DFT results

When ZrTaGa4Al6 (I-42m) is calculated with rSCAN (remark: doubtful: it includes the strain energy of another functional's geometry), the enthalpy of mixing ΔH_mix from the P-4m2 end members TaGa2Al3 and ZrGa2Al3 is 5.743 meV/atom.